First-principles data

orthorhombic MgAg$_2$TeSe$_4$ in Imma, orthorhombic | DFT (PBEsol) | V/N: 22 Å³/atom
rhombohedral CrRuCo$_4$Al$_2$ in R$\bar{3}$m, rhombohedral | DFT (PBEsol) | single-crystal elastic constant C13: 117.5 GPa | single-crystal elastic constant C33: 419.1 GPa | single-crystal elastic constant C44: 80.35 GPa | highest spin moment of any atom: 1.630 μ_B | VRH Poisson's ratio: 0.313 | speed of sound (longitudinal, polycrystalline): 6.531 km s⁻¹
hexagonal Hf$_3$Zr$_3$PtSb$_2$ in P$\bar{6}$2m, hexagonal, (0001) biaxial strain, ε = +1% | DFT (r2SCAN) | near-Fermi-level density of states (DOS, window half-width ≈ 0.2 eV): 0.519 states/eV per atom | E$_{strained}$ − E$_{unstrained}$: 3.183 meV atom⁻¹ | average of the two in-plane principal stresses (tension taken as positive): 2.369 GPa
rhombohedral V$_2$Mn$_3$CoSn$_2$ in R3m, rhombohedral | WC (remark: doubtful: it includes the strain energy of another functional's geometry) | E$_f$: -0.1 eV per atom
KLaNbTiO6 in F-43m | hybrid DFT (HSE06) | near-Fermi-level density of states (DOS, window half-width ≈ 0.2 eV): 0.180 states/eV per atom
ScPTe in P4/nmm | hybrid DFT (HSE06) | calculated band gap: 0.0 eV
rhombohedral AuTaH$_6$ in R$\bar{3}$m, rhombohedral | SevenNet-0 (machine-learned potential) (remark: doubtful: it relaxed to a cell whose proportions differ from the given one's by over 8%) | V/N: 7 Å³/atom
trigonal Hf$_3$B$_2$N in P$\bar{3}$m1, trigonal, with the lattice vectors of Hf$_3$C$_2$N | hybrid DFT (HSE06) | near-Fermi-level density of states (DOS, window half-width ≈ 0.2 eV): 0.196 states/eV per atom
orthorhombic Nb$_2$O$_5$ (niobia) in Pnma, orthorhombic | DFT (r2SCAN) | 50th-percentile optical transition energy: 7.468 eV
tetragonal Ba$_4$SbTe$_2$I in I4/mmm, tetragonal | DFT (PBEsol) | V/N: 43 Å³/atom
orthorhombic Mg$_2$Zn$_3$S$_5$ in Imm2, orthorhombic | hybrid DFT (HSE06) | calculated band gap: 3.7 eV
Zn3Hg2S4Te in Imm2, +1.6% biaxial strain in the (001) plane | Stillinger-Weber (force field) | E$_{strained}$ − E$_{unstrained}$: 3.568 meV atom⁻¹ | average of the two in-plane principal stresses (tension taken as positive): 1.518 GPa
cubic Ti$_5$Ru$_3$ in Im$\bar{3}$m, cubic | hybrid DFT (HSE06) | single-crystal elastic constant C44: 85.90 GPa | highest spin moment of any atom: 1.431 μ_B | VRH Poisson's ratio: 0.284 | speed of sound (longitudinal, polycrystalline): 6.696 km s⁻¹ | isotropic aggregate V$_S$: 3.675 km s⁻¹ | Θ$_D$ (elastic): 496.2 K
Fe5Co6In in Immm, -0.8% biaxial strain in the (001) plane | DFT (r2SCAN) | near-Fermi-level density of states (DOS, window half-width ≈ 0.4 eV): 0.271 states/eV per atom | spin polarisation in the vicinity of the Fermi level: 6.13 % | highest spin moment of any atom: 3.105 μ_B | E$_{strained}$ − E$_{unstrained}$: 2.025 meV atom⁻¹ | average of the two in-plane principal stresses (tension taken as positive): -3.376 GPa
monoclinic Sn$_3$Se$_4$ in C2/m, monoclinic, (001) biaxial strain, ε = -3% | DFT (r2SCAN) | V/N: 27 Å³/atom
orthorhombic Sr$_6$ZnGa in Cmmm, orthorhombic | DFT-LDA | near-Fermi-level density of states (DOS, window half-width ≈ 0.2 eV): 0.684 states/eV per atom
rhombohedral KInC$_2$O$_6$ in R$\bar{3}$, rhombohedral | DFT (PBEsol) (remark: doubtful) | CBM effective mass: 0.93 m_e
Hf2FeIn in P4/mmm | PBEsol+SOC | near-Fermi-level density of states (DOS, window half-width ≈ 0.2 eV): 0.747 states/eV per atom | highest spin moment of any atom: 0.938 μ_B | maximum absolute site-resolved orbital moment m$_{orb}$: 0.031 μ_B
triclinic C$_{18}$H$_{12}$P$_4$ in P$\bar{1}$, triclinic, at 1 GPa | r2SCAN+D3(BJ) | V/N: 11 Å³/atom
orthorhombic In$_4$GaScP$_6$ in Pmm2, orthorhombic | PET-OMAD-S (machine-learned potential) (remark: without LO-TO splitting) | highest optical phonon frequency at Γ: 361 cm^-1
monoclinic La$_8$As$_2$Te$_4$SeS in C2/m, monoclinic | DFT (r2SCAN) | E$_f$: -2.0 eV per atom
Nb3TiB2Sn2 in P3m1 | PET-OMAD-S (machine-learned potential) | bulk modulus B: 135 GPa
orthorhombic Fe$_2$PtCo$_3$Ir$_2$ in Pmmm, orthorhombic | DFT (PBEsol) | near-Fermi-level density of states (DOS, window half-width ≈ 0.2 eV): 1.316 states/eV per atom | spin polarisation in the vicinity of the Fermi level: 16.24 % | highest spin moment of any atom: 2.460 μ_B | MAE (positive for easy axis): -0.948 meV atom⁻¹ | K$_{MCA}$ (> 0 for an easy axis): -12.60 MJ/m³ | atomic orbital magnetic moment (most magnetic element): 0.078 μ_B
monoclinic MgZnPb$_4$Sn$_2$Se$_4$S$_4$ in Pm, monoclinic | hybrid DFT (HSE06) | calculated E$_g$^dir: 1.277 eV
FeC6Ge2N6 in P-3 | rev-vdW-DF2 | avg. NN distance r$_{NN}$: 1.331 angstrom
monoclinic K$_2$Li$_3$Br$_5$ in C2/m, monoclinic | WC | calculated E$_g$^dir: 4.519 eV
trigonal TaWSSe$_3$ in P$\bar{3}$m1, trigonal, at 8 GPa | DFT-LDA | near-Fermi-level density of states (DOS, window half-width ≈ 0.4 eV): 0.376 states/eV per atom
tetragonal BaAl$_4$ in I4/mmm, tetragonal, (001) biaxial strain, ε = +1.5% | SCAN | V/N: 24 Å³/atom
Cu3In2Sn3 in R-3m, on the lattice of Ag3In2Sn3 | WC (remark: doubtful) | near-Fermi-level density of states (DOS, window half-width ≈ 0.2 eV): 0.364 states/eV per atom
trigonal NbMo$_3$Se$_5$Te$_3$ in P3m1, trigonal | r2SCAN+D3(BJ) | E$_f$: -0.6 eV per atom
tetragonal O (oxygen) in P4$_2$/mnm, tetragonal, at 4.5 GPa | TASK | highest spin moment of any atom: 0.840 μ_B
rhombohedral Li$_4$CuBr$_5$ in R3m, rhombohedral | DFT (PBEsol) | V/N: 24 Å³/atom